According to CCSD(T)//PBE0-D3(BJ), the gas-phase reaction La(iBu)3 → LaH(iBu)2 + Me2C=CH2 (remark: not checked against measurements) has a reaction enthalpy at 298 K of 107.8 kJ/mol. According to r2SCAN with half a core hole, an O atom (of a hydroxyl; neighbours Ga at 1.89 Å (which has 4 O), Zn at 2.15 Å (5 O); H at 0.967 Å; 0.97 Å from the defect) at interstitial H (charge +1; as a hydroxyl; nearest metals Ga at 2.3 Å, Zn at 2.6 Å, Ga at 2.9 Å, In at 3.1 Å and Ga at 3.2 Å) in amorphous multicomponent oxide with In, Ga and Zn cations in a mole ratio of 2:2:1 (remark: such values missed their lab check; a learned potential made the glass; includes a lasting rearrangement of the glass) has a shift of the onset of the O K-edge absorption (relative to the same atom without the defect) of 1.47 eV and a shift of the centroid of the O K-edge absorption (relative to the same atom without the defect) of 1.04 eV. At the HSE06 hybrid DFT level, vacancy-compensated Eu-doped Pca2₁ Hf0.5Zr0.5O2, Eu on 18.8% of cation sites and vacancies on 4.69% of O sites (zero external stress, random alloy modelled by one Hf13Zr13Eu6O61 SQS) (remark: not checked against measurements; the polar phase is strongly distorted; a more distorted form of the stress-free polar phase is lower) shows a lattice constant a of 5.272 Å, a lattice constant b of 5.152 Å and a lattice constant c of 5.166 Å. At the HSE06-D3(BJ)//r2SCAN+rVV10 level, the reaction SnH3* → SnH* + H2(g) (elimination from an adsorbed fragment; the group's H leaves with one of its own H atoms) at the two atoms of one dimer (Ge-SnH3 and Ge-H) on otherwise H-covered Ge(001)-2×1 (2.56 nm² cell) (remark: not checked against measurements; the surface rearranged as it relaxed) shows a reaction energy (to the separated products) of 0.61 eV, a reaction energy (to the adsorbed products, before desorption) of 0.53 eV and a desorption energy of the gaseous product of 0.09 eV. According to DD-PBE0 on HSE06 geometries, a Ni_Ga center in wurtzite gallium nitride (charge 0, spin 3/2, about C3v symmetry, nucleus: Ni with 4 N at 1.94 to 1.95 Å, part of the defect and with the most spin) (remark: transition-metal guests' couplings missed their lab check; the orbital term is left out, and may be large) has an axial ⁶¹Ni hyperfine coupling b (A∥ = a + 2b) of 0.75 MHz. According to rev-vdW-DF2, the CH2C adsorbate on a Si/Ti-terminated (131) slab of C54-type TiSi2 (bulk axes a < b < c) has a net Bader charge on the adsorbate of -1.63 e, a work function change on adsorption (one adsorbate per 1.11 nm²) of -0.12 eV and a highest harmonic wavenumber of the adsorbate of 3063 cm-1. According to r2SCAN+rVV10, a shorted capacitor of polar (Pca21) Hf0.5Zr0.5O2 (001) between Ti-ended TiN(111) electrodes (8 cation planes thick, ordered alloy, rock-salt TiN strained to fit the film, abrupt single-domain model, polarization counted from cubic fluorite, polarized from bottom to top, with one O vacancy between cation planes 4 and 5 from the bottom, on a site that is fourfold in the bulk, one per 79 Å², neutral cell, planes counted from the interface that the polarization points away from) (remark: not checked against measurements; the film became distorted at an interface) has an out-of-plane polar cation-anion offset in cation plane 2 of 0.25 Å, an out-of-plane polar cation-anion offset in cation plane 3 of 0.26 Å, an out-of-plane polar cation-anion offset in cation plane 4 of 0.26 Å, an out-of-plane polar cation-anion offset in cation plane 5 of 0.26 Å, an out-of-plane polar cation-anion offset in cation plane 6 of 0.26 Å and an out-of-plane polar cation-anion offset in cation plane 7 of 0.18 Å. At the r2SCAN+rVV10 level, polar orthorhombic (Pca21) HfO2 with Ce on 12.5% of the cation sites, with the dopants clustered on neighbouring sites (stress-free, Hf28Ce4O64 cell) shows a volume per cation site of 34.13 Å³ and a mean polar displacement of the anions from their fluorite sites of 0.267 Å. According to DD-r2SCAN, a Rh_Si center in c-silicon (total magnetic moment 0 μB for q = +1 and 1 μB for q = 0) has a mass-weighted displacement ΔQ between the charge states (+1/0) of 2.25 amu^½ Å and a largest displacement of an atom between the charge states (+1/0) of 0.14 Å. At the transition-state theory on ωB97M-V//PBE0-D3(BJ) level, the gas-phase reaction RhCp(C2H4)2 + NH3 → Rh(NH2)(C2H4)2 + CpH (remark: not checked against measurements; the saddle lies below the separated products; the barrier from the reactants' complex may be much higher) shows a log10 of the rate per molecule in s⁻¹ under 100 Pa of the co-reactant (200 °C) of -16.7, a log10 of the rate per molecule in s⁻¹ under 100 Pa of the co-reactant (300 °C) of -13.4 and a log10 of the rate per molecule in s⁻¹ under 100 Pa of the co-reactant (400 °C) of -11.1. According to r2SCAN-D4//ωB97X-D3(BJ), H atom elimination from gaseous CHF=CH upon electron capture to leave the C2HF⁻ anion (parent molecule: 2-fluorovinyl radical) (remark: not checked against measurements) has a thermochemical threshold energy at 0 K of 2.32 eV. According to PBE0-D3(BJ)//ωB97X-D3(BJ), gaseous GeH2Br (name: bromogermyl radical) (remark: not checked against measurements) has a vertical ionization energy of 8.79 eV, an adiabatic ionization energy of 7.90 eV, a vertical electron affinity of 1.54 eV, an adiabatic electron affinity of 2.33 eV and an anion vertical detachment energy of 2.90 eV.